Calculated properties

compound, symmetry, case, functional, density of states within about 0.4 eV of the Fermi level [states/eV per atom]
MgPt2Ga, P63/mmc, -, HSE06, 0.315
Ru2CoAl3, Fmmm, "Ga on the Al site (next to 2 Co and 6 Ru), 1 of 12 replaced", SCAN+rVV10, 0.552